crystal & space group & functional & width of the hyperbolic range of photon energy [eV] & chroma C* & lightness L* & redness a* & yellowness b* & least plasma energy over polarisations [eV] \\
\hline
Zr2Cu & I4/mmm & r2SCAN & 0.00 & 6 & 81 & -2 & -5 & 3.54 \\